monoclinic Rb2H2P2O6·2H2O in No. 14 | r2SCAN | CBM effective mass 0.90 m_e
trigonal KNbMoO6 in No. 143 | r2SCAN | CBM effective mass 5.70 m_e
monoclinic Li3ZrV2S6 in No. 12 | r2SCAN | CBM effective mass 24.00 m_e
orthorhombic SrNiNpS3 in No. 63 | r2SCAN | CBM effective mass 0.69 m_e
rhombohedral HgAs in No. 166 | r²SCAN+rVV10 | CBM effective mass 0.17 m_e
monoclinic Rb3HfF7 in No. 8 | r2SCAN | CBM effective mass 0.61 m_e
orthorhombic CaAgTaS4 in No. 63 | r²SCAN+rVV10 | CBM effective mass 1.60 m_e
monoclinic CoSn3(PO4)4 in No. 6 | r²SCAN+U | CBM effective mass 0.95 m_e
triclinic C9H11FN2O3 in No. 2 | r²SCAN+rVV10 | CBM effective mass 2.60 m_e
hexagonal CsCmTe2 in No. 194 | r²SCAN+rVV10 | CBM effective mass 0.54 m_e
triclinic InSn2VCl8 in No. 2 | r²SCAN+U+rVV10 | CBM effective mass 6.20 m_e
C2H4O2N2 in P21/c | r²SCAN+rVV10 | CBM effective mass 1.30 m_e
orthorhombic KSr2USe5 in No. 71 | r²SCAN+rVV10 | CBM effective mass 5.40 m_e
Li2MnTi2S6 in C2/m | r2SCAN | CBM effective mass 0.88 m_e
triclinic C22H36N4O8 in No. 2 | r²SCAN+rVV10 | CBM effective mass 5.80 m_e
Mg(O2)F2 in C2/m | r²SCAN+rVV10 | CBM effective mass 4.90 m_e
monoclinic Cs3La2TbS6 in No. 12 | r²SCAN+rVV10 | CBM effective mass 0.55 m_e
triclinic CrPS4 in No. 2 | r²SCAN+rVV10 | CBM effective mass 2.70 m_e
rhombohedral MgHgI2 in No. 166 | r²SCAN+rVV10 | CBM effective mass 0.42 m_e
monoclinic SrLa2PtO6 in No. 14 | r2SCAN | CBM effective mass 2.10 m_e
BaAg2Te2 in I4/mmm | r²SCAN+rVV10 | CBM effective mass 0.33 m_e
orthorhombic LiCuUS3 in No. 63 | r2SCAN | CBM effective mass 2.40 m_e
monoclinic Cs3Sc2CrTe6 in No. 12 | r²SCAN+rVV10 | CBM effective mass 1.70 m_e
C8H6Cl4CuN4 in P21/c | r²SCAN+rVV10 | CBM effective mass 11.00 m_e